With r2SCAN meta-GGA, we obtain for As1 Cu2 Se2 Te1 in Cmc2$_1$ a mean Bader basin volume (Cu) of 15.5 Å³, a mean Bader basin volume (As) of 23.9 Å³, a mean Bader basin volume (Te) of 35.1 Å³ and a mean Bader basin volume (Se) of 27.2 Å³.

Calculations on S3 Tm2 in Ia$\bar{3}$ with r2SCAN meta-GGA yield a mean Bader basin volume (Tm) of 14.8 Å³ and a mean Bader basin volume (S) of 30.7 Å³.

Calculations on CuH$_{10}$C$_{10}$P$_2$O$_2$I in C2 with r2SCAN+rVV10 yield a mean Bader basin volume (Cu) of 15.7 Å³, a mean Bader basin volume (H) of 5.9 Å³, a mean Bader basin volume (C) of 12.1 Å³, a mean Bader basin volume (P) of 18.2 Å³, a mean Bader basin volume (O) of 18.2 Å³ and a mean Bader basin volume (I) of 45.5 Å³.

With r2SCAN+rVV10, we obtain for Pb2 Se8 Zr3 in C2/m a mean Bader basin volume (Pb) of 27.0 Å³, a mean Bader basin volume (Zr) of 13.5 Å³ and a mean Bader basin volume (Se) of 34.3 Å³.

Calculations on C$_{12}$H$_{24}$Br$_2$CaN$_6$O$_7$ in C2 with r2SCAN+rVV10 yield a mean Bader basin volume (Ca) of 12.4 Å³, a mean Bader basin volume (C) of 8.0 Å³, a mean Bader basin volume (O) of 18.7 Å³, a mean Bader basin volume (N) of 14.3 Å³, a mean Bader basin volume (H) of 4.1 Å³ and a mean Bader basin volume (Br) of 41.1 Å³.

Calculations on F8 Pd2 Sr1 in C2/m with r2SCAN meta-GGA yield a mean Bader basin volume (Sr) of 17.8 Å³, a mean Bader basin volume (Pd) of 12.5 Å³ and a mean Bader basin volume (F) of 15.4 Å³.

Calculations on Rb2Th(AsO4)2 in P21/c with r2SCAN meta-GGA yield a mean Bader basin volume (Rb) of 24.3 Å³, a mean Bader basin volume (Th) of 17.5 Å³, a mean Bader basin volume (As) of 7.8 Å³ and a mean Bader basin volume (O) of 15.9 Å³.

With r2SCAN meta-GGA, we obtain for F9 Li1 Rb3 Zn2 in P$\bar{3}$m1 a mean Bader basin volume (Rb) of 21.3 Å³, a mean Bader basin volume (Li) of 3.3 Å³, a mean Bader basin volume (Zn) of 8.0 Å³ and a mean Bader basin volume (F) of 13.5 Å³.

Calculations on Sr3EuCl8 in I4/mmm with r2SCAN+rVV10 yield a mean Bader basin volume (Sr) of 18.5 Å³, a mean Bader basin volume (Eu) of 20.3 Å³ and a mean Bader basin volume (Cl) of 31.3 Å³.

Calculations on Al4 Cu3 Ga1 Sr2 in P$\bar{4}$m2 with r2SCAN meta-GGA yield a mean Bader basin volume (Sr) of 18.5 Å³, a mean Bader basin volume (Cu) of 24.8 Å³, a mean Bader basin volume (Ga) of 25.7 Å³ and a mean Bader basin volume (Al) of 14.5 Å³.

With r2SCAN+rVV10, we obtain for Cs1 La1 Mg1 Te3 in Cmcm a mean Bader basin volume (Cs) of 40.9 Å³, a mean Bader basin volume (La) of 23.5 Å³, a mean Bader basin volume (Mg) of 7.4 Å³ and a mean Bader basin volume (Te) of 55.6 Å³.

With r2SCAN meta-GGA, we obtain for Rh2PtZn3 in P4/mmm a mean Bader basin volume (Rh) of 16.1 Å³, a mean Bader basin volume (Pt) of 18.2 Å³ and a mean Bader basin volume (Zn) of 10.2 Å³.

With r2SCAN meta-GGA, we obtain for CaRhO3 in Cmcm a mean Bader basin volume (Ca) of 10.7 Å³, a mean Bader basin volume (Rh) of 11.0 Å³ and a mean Bader basin volume (O) of 11.3 Å³.

Calculations on Ag2 F1 O3 P1 in C2/c with r2SCAN meta-GGA yield a mean Bader basin volume (Ag) of 18.3 Å³, a mean Bader basin volume (P) of 2.9 Å³, a mean Bader basin volume (O) of 13.7 Å³ and a mean Bader basin volume (F) of 13.5 Å³.

With r2SCAN meta-GGA, we obtain for Zr11Co4Ga9 in Cmmm a mean Bader basin volume (Zr) of 15.5 Å³, a mean Bader basin volume (Co) of 16.7 Å³ and a mean Bader basin volume (Ga) of 20.4 Å³.

With r2SCAN meta-GGA, we obtain for Mg9 Pd4 Sc11 in Cmmm a mean Bader basin volume (Sc) of 15.9 Å³, a mean Bader basin volume (Mg) of 20.1 Å³ and a mean Bader basin volume (Pd) of 37.2 Å³.

Calculations on Mn1 Ru1 Ta6 in I4/mmm with r2SCAN meta-GGA yield a mean Bader basin volume (Ta) of 16.4 Å³, a mean Bader basin volume (Mn) of 14.2 Å³ and a mean Bader basin volume (Ru) of 19.4 Å³.

Calculations on PtC$_{10}$N$_2$H$_{10}$Cl$_4$ in C2/m with r2SCAN+rVV10 yield a mean Bader basin volume (N) of 12.8 Å³, a mean Bader basin volume (H) of 4.8 Å³, a mean Bader basin volume (Pt) of 20.6 Å³, a mean Bader basin volume (C) of 9.6 Å³ and a mean Bader basin volume (Cl) of 29.0 Å³.

Calculations on Mn1 Mo1 N4 Rb2 in C2 with r2SCAN meta-GGA yield a mean Bader basin volume (Rb) of 25.1 Å³, a mean Bader basin volume (Mn) of 9.1 Å³, a mean Bader basin volume (Mo) of 12.4 Å³ and a mean Bader basin volume (N) of 17.5 Å³.

Calculations on Ir19 P12 Y5 in P$\bar{6}$2m with r2SCAN meta-GGA yield a mean Bader basin volume (Y) of 13.5 Å³, a mean Bader basin volume (Ir) of 17.3 Å³ and a mean Bader basin volume (P) of 12.6 Å³.

With r2SCAN meta-GGA, we obtain for Ac1 O3 Pd1 Rb1 in C2/m a mean Bader basin volume (Rb) of 24.9 Å³, a mean Bader basin volume (Pd) of 17.8 Å³, a mean Bader basin volume (Ac) of 21.4 Å³ and a mean Bader basin volume (O) of 14.2 Å³.

With r2SCAN meta-GGA, we obtain for Li3SrOsN3 in R-3 a mean Bader basin volume (Li) of 3.1 Å³, a mean Bader basin volume (Sr) of 17.2 Å³, a mean Bader basin volume (Os) of 17.2 Å³ and a mean Bader basin volume (N) of 17.9 Å³.

Calculations on Al2 Ca1 Ir1 Rh1 in P4/nmm with r2SCAN meta-GGA yield a mean Bader basin volume (Ca) of 13.3 Å³, a mean Bader basin volume (Rh) of 25.8 Å³, a mean Bader basin volume (Ir) of 36.7 Å³ and a mean Bader basin volume (Al) of 7.1 Å³.

With r2SCAN+rVV10, we obtain for C16H6Cl2N4 in P21/c a mean Bader basin volume (C) of 9.1 Å³, a mean Bader basin volume (H) of 6.1 Å³, a mean Bader basin volume (N) of 16.3 Å³ and a mean Bader basin volume (Cl) of 29.1 Å³.